Calculated properties

When K2Sr(CO3)2 [R-3m] is calculated with r2SCAN+rVV10, the ΔEf is -2.2 eV/atom.
We ran r2SCAN+U on Ag2FeO3 [C2/m] and found that its ΔEf is -0.8 eV/atom.
We ran r2SCAN+rVV10 on ordered ReTe0.5Se1.5 [P-1] and found that its ΔEf is -0.3 eV/atom.
When BaZn2SnSb [P4/nmm] is calculated with r2SCAN meta-GGA, the ΔEf is -0.5 eV/atom.
We ran r2SCAN+rVV10 on RuBe [Pm-3m] and found that its ΔEf is -0.1 eV/atom.
When ScSI [Pmmn] is calculated with r2SCAN+D3, the ΔEf is -1.9 eV/atom.
When LuScCd [P63/mmc] is calculated with r2SCAN meta-GGA, the ΔEf is -0.2 eV/atom.
We ran r2SCAN meta-GGA on MgBeSi2N4 [Pc] and found that its ΔEf is -1.3 eV/atom.
We ran r2SCAN meta-GGA on Ba2Y2Co4O11 [P4/mmm] and found that its ΔEf is -2.3 eV/atom.
When TiNi3 [R-3m] is calculated with DFT (PBE), the ΔEf is -0.5 eV/atom. Experimentally, TiNi3 (hexagonal, P63/mmc) has a formation enthalpy of -33.5 kcal/mol (298 K).
When KCr2SbO6 [Cmcm] is calculated with r2SCAN meta-GGA, the ΔEf is -2.1 eV/atom.
We ran r2SCAN meta-GGA on Tl2ZnSe4 [I-4] and found that its ΔEf is -0.4 eV/atom.